Simulation summary

With ωB97M-V/SMD//B3LYP-D4 with no outer waters, we obtain for [Co(CH2N5)(CH3N5)(OH)(H2O)3]⁺ dissolved in water (octahedral, singlet, ligand bound by 2 ring N, protonated at ring N; ligand, in any protonation state: 5-aminotetrazolate) a Co partial atomic charge (IAO) of 1.40 e, a q_IAO(CH2N5 ligand) of -0.59 e, a q_IAO(CH3N5 ligand) of 0.26 e, a mean q_IAO per H₂O ligand of 0.16 e, a q_IAO(OH ligand) of -0.53 e and an IAO charge on the most positive H of 0.446 e.